compound, symmetry, case, functional, remark, isotropic ²⁷Al HFCC [MHz], ²⁷Al anisotropic hyperfine constant b (A∥ = a + 2b) [MHz]
aluminum nitride (AlN), -, "complex formed by substitutional germanium on the aluminum site and substitutional germanium on the aluminum site (GeAl–GeAl), charge +1, spin 1/2, about Cs symmetry, nucleus: Al with 4 N at 1.87 to 1.89 Å, 3.17 Å from the atom with the most spin, mean of 2 alike", hybrid DFT (HSE06), this charge is never the stable one; the isotropic part lacks core polarization, -8.99, -0.36
corundum (aluminum oxide), -, "complex formed by substitutional yttrium on the aluminum site and an oxygen vacancy (YAl–VO), charge +1, spin 1/2, about C1 symmetry, nucleus: Al with 5 O at 1.79 to 1.98 Å, 2.94 Å from the atom with the most spin", DD-PBE0 on HSE06 geometries, the isotropic part lacks core polarization, 46.8, 8.17
bixbyite In2O3, Ia-3, "Al on In's site next to Mo on In's site, charge +2, spin 1/2, on the In site with 6 O at a mean 2.18 Å and the In site with 6 O at a mean 2.19 Å, about C1 symmetry, nucleus: Al with 5 O at 1.83 to 1.97 Å, part of the defect, 3.53 Å from the atom with the most spin", hybrid DFT (HSE06), "rough, as it's sensitive to the k-mesh; the isotropic part lacks core polarization", 3.88, 0.56